DFT results

monoclinic SnSi2O6 (C2/c), holes; HSE06 + spin-orbit coupling; S at carrier concentration 1e+18 cm⁻³ and T = 600 K 803 μV K⁻¹; S at carrier concentration 1e+19 cm⁻³ and T = 600 K 605 μV K⁻¹; S at carrier concentration 1e+20 cm⁻³ and T = 600 K 406 μV K⁻¹; S at carrier concentration 1e+21 cm⁻³ and T = 600 K 210 μV K⁻¹
rhombohedral Ni3In2S2 (R-3m); DFT-r2SCAN; maximum phonon energy 50 meV